Task: estimate the LMBJ result for trigonal Ca2 Mg1 S3 (space group P3̄m1, No. 164).
Answer: average electron effective mass 0.54 m0